Simulation summary

(010)-oriented YMoN3 surface (P2_1/m, #11), 5.4 Å film by TASK -> IP 3.90 eV
HfZrTi2S8 (C2/m), sheet, 2 layers by r2SCAN+D3(BJ) -> IP 6.41 eV
Ba2AuSb (Fm-3m), (110) surface, 14.3 Å film by r2SCAN+D3(BJ) -> IP 3.15 eV
(110)-oriented Na5Cl4Br surface (C2/m, #12), 3.8 Å film by HISS -> IP 7.88 eV
Ga3TeSeS, Al substituting for Ga (next to 1 Ga, 1 S and 2 Te) in a sheet, 16.7% Al by LDA (remark: doubtful) -> IP 5.52 eV
(100)-oriented CdHg4Se2Te3 surface (I-4m2, #119), 6.8 Å film by HSE06 -> IP 5.44 eV
W2SnS5Te (Cm, #8), 2D sheet, 1 layer by HISS (remark: doubtful) -> IP 6.36 eV
GaS (C2/m, #12), 2D sheet, 2 layers by MS1 -> IP 5.96 eV; vs observed: GaS (P63/mmc): ionisation energy 6.5 eV